HSE06 on r2SCAN geometries run on cubic ZnSe (F-43m, #216), Se-site N in the core of the 30° Se-core Shockley partial, Burgers vector 1/6⟨112⟩, line along ⟨110⟩, glide plane (111), lowest core structure found, one defect per 16.0 Å of line (remark: not checked against measurements) finished: most stable charge state (at the core, Fermi level at mid-gap) = 1 e, most stable charge state (in the bulk, Fermi level at mid-gap) = -1 e